First-principles data

formula	symmetry	functional	electronic density of states near the Fermi level (within about 0.2 eV) [states/eV per atom]
La4CuIn3	Pmm2	vdW-DF3-opt1	1.062